{"compound": "pyrochlore Gd2O7Zr2", "method": "r2SCAN, with HSE06's ε∞", "highest vibration at Γ, with the longitudinal shift [cm⁻¹]": 769}
{"compound": "tetragonal O7W2", "space_group": "I-4, No. 82", "method": "r2SCAN, with HSE06's ε∞", "highest vibration at Γ, with the longitudinal shift [cm⁻¹]": 1611}
{"compound": "rhombohedral HfMnO3", "space_group": "R3c, No. 161", "method": "r2SCAN+U, with HSE06's ε∞", "highest vibration at Γ, with the longitudinal shift [cm⁻¹]": 759}
{"compound": "trigonal Ba3Ir2O9", "space_group": "P-3m1, No. 164", "method": "r2SCAN, with HSE06's ε∞", "highest vibration at Γ, with the longitudinal shift [cm⁻¹]": 765}